First-principles data

At the PBE+D3(BJ) level, the tungsten molybdenum vanadium sulfide WMo2VS8 (Pmm2) (+1.5% (001) biaxial strain) shows a longest center-to-vertex distance in the V coordination polyhedron of 2.351 angstrom and a strain along the (001) plane normal of -0.416 %.

At the DFT (PBE) level, beta-zinc pyrovanadate (P = 6 GPa) shows a longest center-to-vertex distance in the V coordination polyhedron of 1.757 angstrom and a ΔV/V_0 of -8.400 %.

According to DFT (PBE), the vanadium tantalum oxide VTaO4 (Cmmm) (under uniaxial strain of +2.4% in the [001] direction) has a longest center-to-vertex distance in the V coordination polyhedron of 2.046 angstrom and an avg. transverse strain ε_T of -0.858 %.

At the DFT (PBEsol) level, the tantalum titanium vanadium carbide Ta2TiVC4 (C2/m) (under uniaxial strain of +1% in the [010] direction) shows a longest center-to-vertex distance in the V coordination polyhedron of 2.138 angstrom and an avg. transverse strain ε_T of -0.230 %.